With RPBE//rev-vdW-DF2, we obtain for SiIOCH(CH2N(CH3)2)(CH3)* → SiOCH(CH2N(CH3)2)(CH3)* + I* on the Si-terminated NiSi2(111) surface (remark: close to its periodic image, so may depend on the cell's size) an activation energy from the adsorbed reactant of 0.01 eV. With HSE06 hybrid DFT, we obtain for N_O in low-density a-InGaZnO4 (5.24 g/cm³) (at an O site with original Ga–O bonds of 1.86 and 1.90 Å and Zn–O bonds of 2.03 and 2.27 Å, EF at the CBM, referenced to ½N2 and ½O2) (remark: a learned potential made the glass; not checked against measurements, and a related check on crystals missed; a single hole may be bound too weakly; one site in one model) a formation energy of the defect in the 0 charge state of 4.67 eV. With scalar-relativistic r2SCAN, we obtain for a pair of neutral Kr and W atoms in vacuum (lowest-lying state found, classical elastic scattering, repulsive part of the interaction, Kr initially at rest, vs. W lab kinetic energy) (remark: not checked against measurements) a nuclear stopping cross section at 319 eV of 700 eV Å², a nuclear stopping cross section at 958 eV of 1330 eV Å², a nuclear stopping cross section at 3194 eV of 2470 eV Å² and a nuclear stopping cross section at 9582 eV of 4110 eV Å². With PBE0-D3(BJ), we obtain for gaseous [ZnCl(NH2)]2 a distance from the central Zn to the ligand Cl atom of 2.117 Å, a distance from the central Zn to the ligand N atom of 1.998 Å, an intrinsic atomic orbital charge on the central Zn of 1.38 e, an atoms-in-molecules (AIM) charge of the central Zn atom of 1.14 e and a r(M···M) between the two central atoms of 2.834 Å.